Crystal; Space group; System; Method; Remark; Result
AlN(101̄0) passivated with OH on Al and H on N, one on each top-layer atom; -; reaction O-H* + SiMe3(NMe2) → O-SiMe3* + HNMe2 (first ligand exchange), surface supercell of 0.93 nm²; ωB97M-V//r2SCAN+rVV10; not checked against measurements; "reactant adsorption energy (negative if bound) -0.76 eV; reaction energy from separated reactants to separated products -0.96 eV; reaction energy ΔE, separated reactants → adsorbed products (before desorption) -1.28 eV; energy of desorption of the gaseous product 0.32 eV"
Al₂O₃/In-terminated InP(001); -; "In atom (bonded to 2 O at 2.07 to 2.10 Å and 2 P at 2.52 to 2.54 Å; 0.7 Å into the InP from the interface) in a stack"; r2SCAN ΔSCF on HSE06 geometries; "atoms' shifts narrowly missed their lab check; one small model of the interface"; ΔBE(In 3d) vs. the InP interior mean 0.07 eV
MeSH adsorbed on amorphous Al2O3 with 7.2 OH per nm²; -; coverage 0.90 per nm², intact; r2SCAN+rVV10; "one small patch, and a learned potential made the glass; the surface is metastable, as it has a lower form"; "surface distortion energy 0.29 eV; deformation energy of the adsorbate 0.01 eV; interaction energy of the deformed adsorbate and surface -1.10 eV; nonlocal correlation contribution to the adsorption energy (dispersion) -0.22 eV; adsorption-induced change in zero-point energy 0.06 eV; highest harmonic vibrational frequency of the adsorbate 3149 cm-1"
ring-opening step cyclo[CCCHCHCHCH]* -> CCHCHCHCHC* on the Ir(111) surface; -; -; rev-vdW-DF2; this method missed its lab check; E_TS − E_IS, with the adsorbed reactant as initial state 1.00 eV
gas-phase fragmentation of SnCl₃(OAc) into separated OAc⁺ (isomerized) and SnCl₃⁻ ions by inelastic electron scattering; -; -; B2GP-PLYP-D3(BJ)//ωB97X-D3(BJ); not checked against measurements; thermochemical threshold at 0 K 7.08 eV
Si(nPr)Cl3 adsorbed on bare Cu(111); -; undissociated, 1.14 molecules/nm²; r2SCAN+rVV10 in VASP; "this method missed its lab check; at best metastable, as a reacted form is lower in r2SCAN+rVV10"; adsorbate binding energy E_b (more negative = stronger binding) -0.77 eV
MgO(100) (initially clean) + 2.8 HCl(ads) per nm²; -; removal of one surface atom as H2O(g), cell area 1.41 nm²; RPBE//r2SCAN+rVV10; "not checked against measurements; a rebuilt layer, which a real surface needn't reach; an upper bound"; lowest removal energy found among the sites, with any ligands supplied by the surface 1.16 eV
a regular Zn-O bond near the interface of amorphous HfO2 on amorphous InGaZnO4; -; 0.4 Å into the amorphous HfO2 from interface 1, total charge 0, reaction: among the atoms of Zn-O + HF, a step that breaks Ga-O, Ga-O, Zn-O, Zn-O, O-H, Hf-O and Hf-O and forms Zn-O, O-H and Hf-O; r2SCAN + transition-state theory with a kT/h prefactor; "one path at one site in one model; a more direct path may be much lower; more than one step, with one saddle converged; not checked against measurements"; "log10 of the ZPE-corrected forward rate constant in s⁻¹ at 125 °C -10.2; log10 of the ZPE-corrected forward rate constant in s⁻¹ at 400 °C -0.5; log10(k_rev/s⁻¹) with zero-point energy correction at 125 °C -12.2; log10(k_rev/s⁻¹) with zero-point energy correction at 400 °C -1.7"
non-crystalline In–Ga–Zn oxide with [In]:[Ga]:[Zn] = 1:2:1; -; "O atom (of a hydroxyl; neighbours Ga at 1.87 Å (which has 4 O), In at 2.13 Å (5 O); H at 1.001 Å; 1.0 Å from the defect) at interstitial H (charge +1; as a hydroxyl; nearest metals In at 2.5 Å, Ga at 2.5 Å, In at 2.6 Å, Ga at 3.0 Å and Ga at 3.0 Å)"; DFT-r2SCAN; "such values missed their lab check; a learned potential made the glass; includes a lasting rearrangement of the glass"; "C_Q(¹⁷O) 7.22 MHz; asymmetry η_Q of the quadrupole coupling tensor 0.49"
cubic BAs; F-43m; interstitial Ru; r2SCAN with HSE06 band edges; "a lower state may be missing; less sure for a partly filled d or f shell"; "trap level E_t − E_v (+1/0) 0.51 eV; trap depth E_c − E_t (+1/0) 1.32 eV; trap level E_t − E_v (0/−1) 1.68 eV; trap depth E_c − E_t (0/−1) 0.14 eV"
reaction RuCp2* → Ru(cyclo[CCHCHCHCH])(Cp)* + H* on Ru(0001) precovered with 10.1 H per nm²; -; A = 1.59 nm²; harmonic transition-state theory on r2SCAN+rVV10//rev-vdW-DF2; "the same calculation in rev-vdW-DF2 missed its lab check on clean surfaces' barriers; the search may have missed a lower arrangement of the layer; may be too fast, as any rise to the separated fragments isn't counted"; "base-10 logarithm of the forward reaction rate constant in s⁻¹ at 200 °C 12.7; base-10 logarithm of the forward reaction rate constant in s⁻¹ at 300 °C 12.7; base-10 logarithm of the forward reaction rate constant in s⁻¹ at 400 °C 12.7"
coherent epitaxial Fe film on Pd(100); -; -; RPBE; "the same calculation in r2SCAN+rVV10 missed its lab check on wetting; the program warned about an electronic state; the slab's magnetism may be an artefact"; "energy change per atom on transferring metal from its unstrained bulk to monolayer 1 (negative when it wets) 0.30 eV; change in surface energy on adding the first monolayer, relative to the bulk metal 0.61 J/m^2; energy released per atom on forming the first monolayer from free gas-phase atoms (positive if exothermic) 3.97 eV"
BaTiO₃(001) thin-film capacitor (polar tetragonal P4mm phase) with Co-terminated CoAl(001) electrodes at zero bias (short circuit); -; film: 17 cation layers, termination: BaO, electrodes: CoAl (CsCl prototype) strained to the film, model: abrupt single-domain, layer order: interface to interface in the direction of P; r2SCAN+rVV10; not checked against measurements; "mean net Bader charge on the cations of cation layer 1 1.43 e; mean net Bader charge on the cations of cation layer 2 2.29 e; mean net Bader charge on the cations of cation layer 3 1.56 e; mean net Bader charge on the cations of cation layer 4 2.30 e; mean net Bader charge on the cations of cation layer 5 1.56 e; mean net Bader charge on the cations of cation layer 6 2.30 e"
CrB-type SiY; -; (001)-oriented single crystal, current in the (001) plane at 90° to [100], completely diffuse boundary scattering at the surfaces; r2SCAN + a Boltzmann size-effect model; "not checked against measurements; its bulk resistivity comes from a calculation that missed its lab check"; "ρ(295 K) of a square wire, w = h = 5 nm 125 micro-ohm cm; ρ(295 K) of a square wire, w = h = 10 nm 79.1 micro-ohm cm; ρ(295 K) of a square wire, w = h = 20 nm 56.7 micro-ohm cm"
Si(110):H, one H on each top Si atom, after substituting F for 2.4 H per nm²; -; cell area 1.25 nm²; r2SCAN+rVV10; this method missed its lab check on level shifts; shift of the vacuum level from the unmodified surface, relative to the potential deep in the slab 0.42 eV
4H-SiC (P63mc) with P on 2.78% of the Si sites (1.3×10²¹ cm⁻³); -; periodic array of neutral dopants, site beside 4 C (quasi-cubic), at the undoped r2SCAN lattice, site symmetry 3m, no spin-orbit coupling; HSE06 on r2SCAN geometries; "not checked against measurements; another form is close in energy, and other methods may prefer it"; "change in VBM energy due to doping, with the host atom cores as reference -0.039 eV; band-unfolding weight of the VBM state 98 %; proportion of the VBM wavefunction residing on P 0.6 %; CBM shift upon doping, with host-core alignment -0.080 eV; Bloch spectral weight of the CB edge 99 %; phosphorus character of the conduction band edge 4.6 %"
gas-phase dissociation AlHEt2 → AlHEt + C2H5; -; -; ωB97M-V//ωB97X-D3(BJ); not checked against measurements; bond dissociation energy (BDE) at 0 K 3.33 eV
monoclinic Sr:ZrO₂ (space group P21/c) with 6.25% Sr on the cation sublattice, 3.12% compensating vacancies on the O sublattice and sequential dopant filling of adjacent cation layers perpendicular to the polar phase's c axis; -; Zr₃₀Sr₂O₆₂ supercell, zero stress; DFT-PBEsol; not checked against measurements; calculated band gap (counting any defect levels) 3.65 eV
V_O defect in amorphous InGaZnO₄ generated with a cooling rate of 3 K/ps; -; E_F − E_CBM = 0, Δμ = 0 with respect to ½O₂; DFT-HSE06; "a learned potential made the glass; not checked against measurements; some of its traps are shallow in r2SCAN, and may ionise in a larger cell"; std. dev. of formation energy over sites, q = 0 0.41 eV
diffusion of subsurface O toward the Rh(100) surface; -; O coverage 10.4 atoms/nm² (6 per cell), most weakly bound atom moving from its most stable subsurface site (depth ≤ 2.15 Å) to its most stable surface site, the rest staying adsorbed; rev-vdW-DF2 + harmonic transition-state theory; "not checked against measurements; the layer reconstructs the surface, and other reconstructions may be lower"; "log₁₀ rate constant (s⁻¹) at 200 °C 10.0; log₁₀ rate constant (s⁻¹) at 300 °C 10.5; log₁₀ rate constant (s⁻¹) at 400 °C 10.8"
short-circuited W(110)/Hf₀.₅Zr₀.₅O₂(001)/W(110) capacitor with a polar Pca2_1 film; -; 8 cation planes thick, ordered alloy, at +1% biaxial strain, bcc W strained to fit the film, abrupt single-domain model, polarization counted from cubic fluorite, at the interface that the polarization points away from; r2SCAN+rVV10; not checked against measurements; "number of contacts from film Zr to electrode W, normalized by interface area 13.6 per nm²; shortest contact distance between film Zr and electrode W atoms 2.94 Å; interatomic distance averaged over Zr(film)···W(electrode) contacts 3.41 Å"
monoclinic Ga₂O₃; -; Sn_Ga–V_Ga, charge -2, on the Ga site with 4 O at 1.84 to 1.87 Å, atom: Sn with 6 O at 2.01 to 2.06 Å, part of the defect; PBEsol ΔSCF on r2SCAN geometries; such values missed their lab check, which had only other elements; Sn 3d BE shift referenced to the tin-on-gallium defect with charge +1 -1.63 eV
Al; Fm3̄m; (111) cleavage with H occupying interstitial sites on the fracture plane, 1 H per primitive in-plane unit cell (planar density 14.52 × 10¹⁴ cm⁻²), electrically neutral cell, fracture plane between layers originally 2.30 Å apart; PBEsol on rescaled r2SCAN geometries; "not checked against measurements; the guests by themselves already part the crystal"; relaxed W_sep (total for the two surfaces) 1.06 J/m^2
BaPd; Cmcm; relaxed using the r2SCAN functional, a the shortest axis and b the longest; r2SCAN+SOC; -; G/A (ballistic) across (111) 0.0785 ×10¹⁵ S/m²
Mo(CO)₆ adsorbed on an isolated graphene sheet; -; undissociated, 0.77 molecules/nm²; rev-vdW-DF2//r2SCAN+rVV10; not checked against measurements; adsorbate binding energy E_b (more negative = stronger binding) -0.36 eV
ZrF₄ + SiH₂Cl₂ → ZrClF₃ + SiH₂ClF ligand-exchange transition state in the gas phase; -; via the spin-singlet route; ωB97X-D3(BJ); -; "absolute value of the imaginary frequency 166 cm-1; Hirshfeld fragment charge (first reactant) -0.02 e"
HfI₂* → HfI* + I* on Si-terminated HfSi(210) (b < c < a); -; -; r2SCAN+rVV10//rev-vdW-DF2; "the same calculation in rev-vdW-DF2 missed its lab check; the top lies below the separated reactants or products"; E_TS − E_IS, with the adsorbed reactant as initial state 1.07 eV
reaction of SiH₃N(CH₃)₂ with Si₂H₆ to form CH₃N(CH₃)SiH₂SiH₃ and SiH₄ in the gas phase; -; -; transition-state theory with Eckart tunneling on PBE0-D3(BJ)//ωB97X-D3(BJ); not checked against measurements; "log10 of the high-pressure-limit rate constant (cm³ molecule⁻¹ s⁻¹) at 100 °C -43.6; log10 of the high-pressure-limit rate constant (cm³ molecule⁻¹ s⁻¹) at 200 °C -37.6; log10 of the high-pressure-limit rate constant (cm³ molecule⁻¹ s⁻¹) at 300 °C -33.7; log10 of the high-pressure-limit rate constant (cm³ molecule⁻¹ s⁻¹) at 400 °C -30.9"
adlayer of CO on the Al-terminated (100) surface of RuAl; -; A = 1.07 nm²; optB88-vdW//rev-vdW-DF2; "not checked against measurements; lies above a mixture of thinner and denser layers in rev-vdW-DF2"; E_ads per adsorbate at 1.9 nm⁻² (average, negative = bound) -0.78 eV
otherwise clean GaAs(001)-c(4×4)α; -; "reaction C2H5* → H* + C2H4(g) (β-hydride elimination; the group's β H atom goes to a surface Ga atom that is two bonds from its site) at the two atoms of one dimer (Ga-C2H5 and bare As), at the center dimer of a dimer block, 1.28 nm² supercell"; HSE06-D3(BJ)//r2SCAN+rVV10; "not checked against measurements; its electronic state is in doubt"; "reaction energy to the separated products 1.85 eV; energy of reaction to the adsorbed products (desorption not included) 1.18 eV"
CaGe₂Ru₂; I4/mmm; after r2SCAN structural relaxation; PBEsol + Boltzmann transport with a constant relaxation time; "the same calculation in r2SCAN missed its lab check on Hall coefficients for a constant mean free path; so anisotropic that a polycrystal's value can lie far from the mean"; "normal Hall coefficient at 295 K (low field along a, negative for n-type conduction) -8.96 ×10⁻¹⁰ m³/C; ordinary Hall resistivity per unit field ρ_H/B at 295 K for weak B along c (negative for electron-like conduction) 2.58 ×10⁻¹⁰ m³/C; ordinary Hall effect (OHE) coefficient averaged over orientations at 295 K (weak field, negative for electrons) -5.11 ×10⁻¹⁰ m³/C"
model 2 of the a-SiO₂/a-InGaZnO₄ interface with a nearby O vacancy and added F; -; z = 2.1 Å into amorphous InGaZnO₄, with z = 0 at interface 2; DFT-r2SCAN; "one site in one model; a lower structure may be missing; not checked against measurements"; "energy released on binding a free F atom, with the Fermi level at the valence-band maximum of amorphous InGaZnO₄ 3.10 eV; detachment energy of fluorine as a free atom when the Fermi level lies at midgap of amorphous InGaZnO₄ 3.85 eV; binding energy of F relative to a free F atom (positive if bound), Fermi level at the CBM of amorphous InGaZnO₄ 4.61 eV"